Simulation summary

HfOI2 (R3m); MS0 (remark: doubtful: it includes the strain energy of another functional's geometry); formation energy per atom: -1.78 eV per atom
Co₅Pd₃ (No. 160); r²SCAN+rVV10 (remark: doubtful: it includes the strain energy of another functional's geometry); formation energy per atom: 0.07 eV per atom
V₂CrFe (No. 225); HSE06; formation energy per atom: 0.28 eV per atom
KGdSeS (P2/m); r2SCAN; formation energy per atom: -2.08 eV per atom
Y₂O (No. 164); BLYP; formation energy per atom: -1.93 eV per atom
NbTa4PtAl2 (Pm); HSE06; formation energy per atom: -0.42 eV per atom
Hf3ZrBi2As2 (P3m1); MS0; formation energy per atom: -0.73 eV per atom
Ir₃Al₃Si (No. 166); r2SCAN; formation energy per atom: -0.73 eV per atom